DFT (PBEsol) run on Cd3S2Se (P3m1), V_Se^× defect, 24-atom supercell, referenced to the pure elements finished: formation energy = 2.65 eV
PBE+D3(BJ) run on Bi2Pd (I4/mmm), neutral Bi-on-Pd antisite, 27-atom cell, Pd-rich finished: formation energy = 2.67 eV
DFT-LDA run on Hf5NbC6 (P-3m1), V_C^× defect (site 1 of 3), 48-atom supercell, referenced to the pure elements finished: formation energy = 1.59 eV
PET-MAD-S 1.6 (machine-learned potential) run on CdMg3S3Te (P3m1), Cd_Mg^× defect (next to 1 S and 3 Te), 32-atom supercell, referenced to the pure elements finished: formation energy = 1.26 eV
MACE-MPA-0+D3(BJ) (machine-learned potential) run on Mo4S3Se3Te2 (Pm), V_Se^× defect (site 2 of 3), 24-atom supercell, referenced to the pure elements finished: formation energy = 3.00 eV
vdW-DF-cx run on PbZnO2 (P4/nmm), V_Zn^× defect, 32-atom supercell, referenced to the pure elements (remark: doubtful: it includes the strain energy of another functional's geometry) finished: formation energy = 3.20 eV
r2SCAN meta-GGA run on Pb5S3Se2 (C2/m), neutral S interstitial, 30-atom cell, from the pure elements finished: formation energy = 1.28 eV
DFT-LDA run on TiSnS2Se2 (P3m1), neutral S-on-Sn antisite, 24-atom cell, from the pure elements (remark: doubtful: it includes the strain energy of another functional's geometry) finished: formation energy = 1.98 eV
PW91 run on In2GaPAs2 (P1), V_Ga^× defect (next to 4 As), 24-atom supercell, referenced to the pure elements (remark: doubtful: it includes the strain energy of another functional's geometry) finished: formation energy = 3.10 eV
SevenNet-0+D3(BJ) (machine-learned potential) run on α-calcium fluoride, V_F^× defect, 24-atom supercell, F-rich conditions finished: formation energy = 7.01 eV
DFT (PBE) run on Zr4CN3 (Pmmm), N_i^× defect, 32-atom supercell, referenced to the pure elements finished: formation energy = 2.65 eV
r2SCAN meta-GGA run on L10 NiPt (P4/mmm), neutral H interstitial, 32-atom cell, Pt-rich (remark: doubtful: it includes the strain energy of another functional's geometry) finished: formation energy = 0.29 eV
MACE-MPA-0 (machine-learned potential) run on LaPd5 (P6/mmm), V_La^× defect, 36-atom supercell, Pd-rich conditions finished: formation energy = 2.15 eV
MACE-MPA-0 (machine-learned potential) run on RuGeS (Pmn21), V_Ge^× defect, 24-atom supercell, referenced to the pure elements finished: formation energy = 1.95 eV
MACE-MPA-0 (machine-learned potential) run on In2GaAlO6 (P-6m2), V_O^× defect (next to 1 Al), 30-atom supercell, referenced to the pure elements finished: formation energy = 5.03 eV
PET-OMat-S (machine-learned potential) run on Ga3AlN3As (P3m1), V_Ga^× defect (next to 4 N), 32-atom supercell, referenced to the pure elements finished: formation energy = 2.09 eV